Computed values

Within DFT-PBEsol, Ag(Zn) (next to 2 Ge and 1 Zn) in La₂Zn₃Ge (lanthanum zinc germanide) (Pmm2) (1 out of 12) is found to have an energy of substitution of 0.19 eV.
Within SevenNet-0 (machine-learned potential), Al substituting for Mg in MgRh4Zn2In (P4/mmm) (1 in 4) is found to have an energy of substitution of -1.17 eV.
Within DFT-PBEsol, Mg(Ti) in TiNb₄WC₄ (titanium niobium tungsten carbide) (P1̄) (1 out of 4) is found to have an energy of substitution of 3.04 eV.
Within SevenNet-l3i5 (machine-learned potential), S(Sb) (site 3 of 3) in In₆AsSb₅ (P1̄) (1 out of 10) is found to have an energy of substitution of -0.92 eV.
Within mBEEF, Hg(Al) (4-fold site) in Ba-Pt-Al compound BaPt₂Al₂ (Cmme) (1 out of 12) (remark: doubtful: it includes the strain energy of another functional's geometry) is found to have an energy of substitution of 1.05 eV.
Within rev-vdW-DF2, Zr(Hf) (site 2 of 3) in Hf₃S₄Te₂ (P3m1) (1 out of 12) (remark: doubtful: it includes the strain energy of another functional's geometry) is found to have an energy of substitution of 0.12 eV.
Within DFT (r2SCAN), Zn substituting for Mg in MgSc2In (Fm-3m) (1 in 8) is found to have an energy of substitution of -0.53 eV.
Ca substituting for Sr in SrCuAl2 (R-3m) (1 in 8) was studied in DFT (r2SCAN), where its energy of substitution equals 0.05 eV.
Ag(Mg) in MgYCuP₂ (magnesium yttrium copper phosphide) (P3m1) (1 out of 9) was studied in r2SCAN+SOC (remark: doubtful: it includes the strain energy of another functional's geometry), where its energy of substitution equals 1.58 eV.
P(C) (next to 4 Ge) in SnGe₅C₂ (Cm) (1 out of 8) was studied in DFT (LDA) (remark: doubtful: it includes the strain energy of another functional's geometry), where its energy of substitution equals -1.62 eV.
Within DFT (r2SCAN), Pt(Si) in Ni₃Si (nickel silicide) (Pm3̄m) (1 out of 8) is found to have an energy of substitution of 2.49 eV.
Within MACE-MPA-0 (machine-learned potential), Ti(Hf) (site 1 of 2) in Hf₂InC (hafnium indium carbide) (R3m) (1 out of 14) is found to have an energy of substitution of 0.22 eV.
Within PET-MAD-S 1.6 (machine-learned potential), In(Au) in Sr-Au-Bi compound Sr₂Au₂Bi (P4/mbm) (1 out of 12) is found to have an energy of substitution of 0.75 eV.
Within r2SCAN+D4, As(Se) in MgAl₂Se₄ (magnesium aluminum selenide) (P4̄2m) (1 out of 16) (remark: doubtful: it includes the strain energy of another functional's geometry) is found to have an energy of substitution of 2.08 eV.
Se(P) in CdGePAs (Cc) (1 out of 8) was studied in DFT (LDA) (remark: doubtful: it includes the strain energy of another functional's geometry), where its energy of substitution equals 0.26 eV.
Ba substituting for Cs in Cs2ThCl6 (Fm-3m) (1 in 8) was studied in AM05 (remark: doubtful: it includes the strain energy of another functional's geometry), where its energy of substitution equals 1.38 eV.
Within revTPSS, Mo(Zr) in Al₄Zr₂C₅ (aluminum zirconium carbide) (C2/m) (1 out of 6) (remark: doubtful: it includes the strain energy of another functional's geometry) is found to have an energy of substitution of 2.28 eV.
Cd(In) in InBiO₂ (indium bismuth oxide) (R3̄m) (1 out of 7) was studied in hybrid DFT (HSE06) (remark: doubtful), where its energy of substitution equals 0.94 eV.
Pb substituting for In in Pt3In (C2/m) (1 in 8) was studied in PET-MAD-S 1.6 (machine-learned potential), where its energy of substitution equals 1.26 eV.
Within PET-OMat-S+D3(BJ) (machine-learned potential), Ni(Rh) in half-Heusler ScRhTe (1 out of 8) is found to have an energy of substitution of 0.95 eV.
Bi(Te) (4-fold site) in Tl₂SnTe₅ (thallium tin telluride) (Fmmm) (1 out of 20) was studied in MACE-MPA-0 (machine-learned potential) (remark: doubtful), where its energy of substitution equals -0.08 eV.
Within SCAN+rVV10, Pb(In) (next to 1 P and 3 Sb) in InGaPSb (Cm) (1 out of 9) (remark: doubtful: it includes the strain energy of another functional's geometry) is found to have an energy of substitution of 1.23 eV.
Y(Ta) in wolframite InTaO₄ (P2/c) (1 out of 4) was studied in MACE-MPA-0 (machine-learned potential), where its energy of substitution equals 3.20 eV.
Within hybrid DFT (HSE06), I(Te) (site 1 of 3) in TiSn₃S₄Te₄ (Cm) (1 out of 8) (remark: doubtful: it includes the strain energy of another functional's geometry) is found to have an energy of substitution of -0.63 eV.
Within DFT (r2SCAN), Ge(As) in Cu₃AsS₂Se₂ (Fmm2) (1 out of 4) is found to have an energy of substitution of -1.14 eV.
Within r2SCAN+SOC, In(Cd) (site 2 of 2) in Mg₂Cd₃S₅ (magnesium cadmium sulfide) (R3̄m) (1 out of 9) is found to have an energy of substitution of 0.54 eV.
Fe(Cu) in chalcopyrite CuAlS₂ (I4̄2d) (1 out of 8) was studied in hybrid DFT (HSE06) (remark: doubtful: it includes the strain energy of another functional's geometry), where its energy of substitution equals 0.44 eV.
Zn(Ga) in InGaAsSb (P3m1) (1 out of 9) was studied in vdW-DF-C09 (remark: doubtful: it includes the strain energy of another functional's geometry), where its energy of substitution equals 0.70 eV.
Within optB88-vdW, Fe(Pt) in Pt-Au compound PtAu₂ (I4/mmm) (1 out of 9) (remark: doubtful: it includes the strain energy of another functional's geometry) is found to have an energy of substitution of 0.12 eV.
Sn(Al) in Mo-Ru-Ag-Al compound Mo₅RuAgAl (Pmm2) (1 out of 4) was studied in PET-MAD-S 1.6 (machine-learned potential), where its energy of substitution equals 1.48 eV.
Within hybrid DFT (HSE06), Ag(Au) (site 6 of 7) in Pd-Au-Cu-Sn compound Pd₂Au₇CuSn₆ (Pm) (1 out of 14) is found to have an energy of substitution of 0.11 eV.
Within rVV10, Gd(Bi) in paraguanajuatite (Bi₂Se₃) (1 out of 14) is found to have an energy of substitution of -3.60 eV.